formula; symmetry; case; theory; only stable charge [e]
CuAu-I Ga0.5Al0.5As; -; boron atom occupying a gallium lattice site (BGa), ordered phase of the alloy; HSE06; 0.00
ordered In0.75Al0.25As; P-43m; phosphorus atom occupying an arsenic lattice site (PAs), ordered phase of the alloy; HSE06; 0.00
zinc-blende GaAs; F-43m; B on Ga's site; DD-RSH-CAM; 0.00